{"compound": "zinc-blende SiC", "system": "carbon-site aluminum, charge +3, 2 unpaired electrons, Al relaxed off the site, like an interstitial beside a vacancy", "method": "r2SCAN + T-matrix", "remark": "not checked against measurements; the defect's scattering is probably a little low; a charged defect's resonance can depend on the cell's size; leaves out scattering by the defect's spin or reorientation", "lowest resonance frequency in phonon scattering from the phase shifts, including broad resonances [THz]": 5.0}